Simulation summary

Q: What does PBEsol ΔSCF on r2SCAN+rVV10 geometries give for a surface Zn atom (bonded to 3 O, and to O of the adsorbate; 1.2 Å below the adsorbate-free surface's top heavy atom) beside the adsorbed product of the step O-SnCl3* + H2O → O-SnCl2(OH)* + HCl (earlier: SnCl4 binds at O-H and loses Cl as HCl) on hydroxyl-covered wurtzite-type ZnO(0001) bearing 5.6 bridge-bonded OH groups per square nanometer (adsorbate coverage of 0.92 per nm²) (remark: its lab check passed, but had no case like this; the slab has an unscreened polarization field; the slab's own field lowers the top's lines by roughly 0.2 eV against the substrate's; the product may have lower forms)?
A: The XPS chemical shift of Zn 2p3/2 from the substrate component is 0.19 eV.